DFT results

ordered Cd0.625Hg0.375O (space group No. 1) by r2SCAN+D3(BJ) (remark: doubtful) → directionally averaged hole effective mass (harmonic mean) 1.045 mₑ
Ge2SeO3 (space group No. 4) by DFT (r2SCAN) (remark: doubtful) → directionally averaged hole effective mass (harmonic mean) 3.128 mₑ
BaMgO2 (space group Pnma) by HISS+SOC (remark: doubtful) → directionally averaged hole effective mass (harmonic mean) 1.322 mₑ
RbKMgH4 (space group No. 107) by DFT (PBEsol) (remark: doubtful) → directionally averaged hole effective mass (harmonic mean) 1.409 mₑ
LiCu2TaSe4 (space group No. 111) by DFT (LDA) (remark: doubtful) → directionally averaged hole effective mass (harmonic mean) 0.642 mₑ
N2SI2 (space group No. 14), two-dimensional structure, 1 ML by rev-vdW-DF2 → directionally averaged hole effective mass (harmonic mean) 0.737 mₑ
Ba2ScBiO2Te3 (space group No. 8) by DFT (r2SCAN) → directionally averaged hole effective mass (harmonic mean) 0.669 mₑ, ΔH_mix relative to Ba2Bi2O2Te3 (C2/m) and Ba2Sc2O2Te3 (C2/m) 9.583 meV atom⁻¹
LiNbSO (space group No. 12) by DFT (PBEsol) (remark: doubtful: the cells may differ in a second way, such as a distortion that only some of them made, so their differences needn't come from the stated change) → directionally averaged hole effective mass (harmonic mean) 0.621 mₑ
Mg3HgTeSe3 (space group No. 160) by DFT (r2SCAN) (remark: doubtful) → directionally averaged hole effective mass (harmonic mean) 0.381 mₑ
rhodium(III) bromide (space group No. 12), two-dimensional structure, 1 ML by rVV10 → directionally averaged hole effective mass (harmonic mean) 2.780 mₑ
CsRbScAgF6 (space group No. 146) by BEEF-vdW (remark: doubtful) → directionally averaged hole effective mass (harmonic mean) 2.712 mₑ
MgGa2Te4 (space group No. 121) by DFT (PBEsol) → directionally averaged hole effective mass (harmonic mean) 0.208 mₑ, G_VRH 14.64 GPa, isotropic Young's modulus in the Voigt–Reuss–Hill (VRH) scheme 37.95 GPa, elastic stiffness coefficient c11 49.98 GPa, elastic stiffness coefficient c12 36.19 GPa
LaBiO2Te (space group I4mm) by DFT (r2SCAN) → directionally averaged hole effective mass (harmonic mean) 0.604 mₑ
LuMoN3 (space group No. 161) by DFT (r2SCAN) (remark: doubtful) → directionally averaged hole effective mass (harmonic mean) 1.880 mₑ
Li2GeSO2 (space group No. 9) by DFT (r2SCAN) → directionally averaged hole effective mass (harmonic mean) 1.408 mₑ, ΔH_mix relative to Li2GeO3 (Imm2) and Li2GeS3 (Imm2) 116.0 meV atom⁻¹
AgBi2O3F (space group P21/m) by optPBE-vdW → directionally averaged hole effective mass (harmonic mean) 1.231 mₑ
Ge2Bi2Se5 (space group No. 8) by DFT (PBEsol) (remark: doubtful: the gap is so narrow that the bands may be inverted) → directionally averaged hole effective mass (harmonic mean) 0.216 mₑ
Mo2OsTe4 (space group No. 2) by PBEsol+U → directionally averaged hole effective mass (harmonic mean) 0.485 mₑ
Mg2Cd4SSe5 (space group No. 1) by DFT (PBEsol) → directionally averaged hole effective mass (harmonic mean) 0.368 mₑ, G_VRH 15.06 GPa, isotropic Young's modulus in the Voigt–Reuss–Hill (VRH) scheme 41.21 GPa, maximum phonon frequency at Γ (simulation cell) 325.8 1/cm, ΔH_mix relative to Cd6SSe5 (P31m) and Mg6SSe5 (P31m) 3.764 meV atom⁻¹, Poisson's ratio (Voigt–Reuss–Hill average) 0.368
HgGaTeI (space group No. 156), two-dimensional structure, 1 ML by r2SCAN+rVV10 → directionally averaged hole effective mass (harmonic mean) 0.485 mₑ
Ti2PdS6 (space group No. 2) by rVV10 (remark: doubtful) → directionally averaged hole effective mass (harmonic mean) 1.028 mₑ
Tl4ZrTe4 (space group No. 12) by DFT (PBEsol) (remark: doubtful: the gap is so narrow that the bands may be inverted) → directionally averaged hole effective mass (harmonic mean) 0.236 mₑ
CaB2C2 (space group I4/mcm) by DFT (r2SCAN) → directionally averaged hole effective mass (harmonic mean) 0.514 mₑ, G_VRH 102.6 GPa, isotropic Young's modulus in the Voigt–Reuss–Hill (VRH) scheme 248.2 GPa, elastic stiffness coefficient c11 439.6 GPa, elastic stiffness coefficient c12 227.1 GPa, elastic stiffness coefficient c13 17.41 GPa
CsHgInCl6 (space group No. 149) by HISS (remark: doubtful) → directionally averaged hole effective mass (harmonic mean) 4.159 mₑ
MgCdSeTe (space group No. 160) by DFT (LDA) → directionally averaged hole effective mass (harmonic mean) 0.228 mₑ
Al4Se3STe2 (space group No. 8) by MS0 → directionally averaged hole effective mass (harmonic mean) 1.680 mₑ, ΔH_mix relative to Al2Se2Te (I41md) and Al2S2Te (I41md) 1.237 meV atom⁻¹
Y4Cu4O4SeS3 (space group No. 107) by DFT (PBEsol) → directionally averaged hole effective mass (harmonic mean) 0.679 mₑ, G_VRH 43.71 GPa, isotropic Young's modulus in the Voigt–Reuss–Hill (VRH) scheme 114.3 GPa, maximum phonon frequency at Γ (simulation cell) 607.3 1/cm, ΔH_mix relative to YCuOSe (P4/nmm) and YCuOS (P4/nmm) 1.648 meV atom⁻¹, Poisson's ratio (Voigt–Reuss–Hill average) 0.307
PbSbO2I (space group No. 11) by AM05 → directionally averaged hole effective mass (harmonic mean) 1.319 mₑ
SrAl2Ge2O8 (space group No. 147) by HLE17 (remark: doubtful) → directionally averaged hole effective mass (harmonic mean) 7.820 mₑ
Mg5Zn7Ge6O24 (space group P1) by DFT (r2SCAN) (remark: doubtful) → directionally averaged hole effective mass (harmonic mean) 4.426 mₑ
ordered Zr0.5Ti0.5S2 (space group No. 10) by BEEF-vdW → directionally averaged hole effective mass (harmonic mean) 0.323 mₑ
Sn3O4 (space group Pbam) by DFT (PBEsol) → directionally averaged hole effective mass (harmonic mean) 0.627 mₑ, median ħω of optical transitions 5.023 eV